Task: estimate the r2SCAN meta-GGA result for an iodine atom occupying a sulfur lattice site (I_S) in HgS in P3₂21, No. 154 (1 in 12) (remark: doubtful: it includes the strain energy of another functional's geometry).
Answer: substitutional energy 1.05 eV

Task: estimate the DFT (PBEsol) result for SnPbGe₂Bi₄Te₁₀ in P1, No. 1.
Answer: mass per unit volume 7.292 g/cm^3, avg. NN distance r_NN 2.951 Å, lattice parameter along the a axis 7.523 Å, b 7.598 Å, unit-cell edge length c 11.56 Å and average distance from Sn to its 6 nearest neighbors 3.116 Å

Task: estimate the DFT (PBEsol) result for a thin film exposing the (110) face of CoCuAl₂ (about 10 Å thick).
Answer: density of states N(E) averaged over approximately E_F ± 0.2 eV 0.487 states/eV per atom and max. atomic spin moment m_s 0.488 Bohr magnetons

Q: What does DFT (PBE) give for a thin film exposing the (100) face of ScIn₃Te₄ (about 8 Å thick, with S for the outermost Te)?
A: The ionization energy is 5.62 eV.

Task: estimate the SCAN result for a neutral lead-on-sulfur antisite (Pb_S) (site 1 of 2) in BaPbS₂O₈ in Pmc2₁, No. 26 (24-atom cell, from the pure elements) (remark: doubtful: it includes the strain energy of another functional's geometry).
Answer: E_f 8.27 eV

Q: What does PBE+D3(BJ) give for InGaAl₂As₂Sb₂ in Fmm2, No. 42?
A: The bulk modulus B_0 is 57 GPa.

Task: estimate the PBEsol+D3 result for In₂GaAlAsP₃ in Cm, No. 8 (remark: doubtful: it includes the strain energy of another functional's geometry).
Answer: In₂GaAlAs₄–In₂GaAlP₄ mixing energy (Cm endmembers as reference) 1.271 meV/atom

Task: estimate the r2SCAN meta-GGA result for a (001)-oriented surface of rock-salt CaSe (5.9 Å film).
Answer: ionization energy 5.13 eV

Task: estimate the r2SCAN meta-GGA result for the (110) surface of WMo6 in C2/m (8.7 Å film) (remark: doubtful: it includes the strain energy of another functional's geometry).
Answer: γ_surf 3.28 J m⁻²

Q: What does DFT (PBE) give for the (100) surface of Al3As2Bi in I-4m2 (6.2 Å film) (remark: doubtful: it includes the strain energy of another functional's geometry)?
A: The γ_surf is 0.56 J m⁻².

Task: estimate the DFT (PBEsol) result for a neutral phosphorus-on-niobium antisite (P_Nb) in NbP in I4₁md, No. 109 (36-atom cell, P-rich) (remark: doubtful).
Answer: E_f 1.93 eV

Task: estimate the DFT (PBE) result for C substituting for N (site 1 of 2) in β-Ge3N4 in P63/m (1 in 16).
Answer: substitutional energy 2.46 eV

Task: estimate the DFT (PBE) result for a neutral vacant germanium site (Va_Ge) (site 4 of 9) in Ge₉Sn in R3m, No. 160 (30-atom cell).
Answer: density of states N(E) averaged over approximately E_F ± 0.4 eV 0.235 states/eV per atom

Task: estimate the r2SCAN meta-GGA result for K₂AgAs in Cmcm, No. 63.
Answer: theoretical widest DOS gap near the Fermi level E_F 1.433 eV and theoretical energy gap between occupied and unoccupied states 1.433 eV

Q: What does r2SCAN meta-GGA give for a two-dimensional (2D) nanosheet of SnS₂?
A: The ionization energy is 7.14 eV.

Task: estimate the DFT (PBEsol) result for PdAuSn8 in C222.
Answer: lowest optical phonon frequency at Γ (imaginary shown as negative) 38.91 1/cm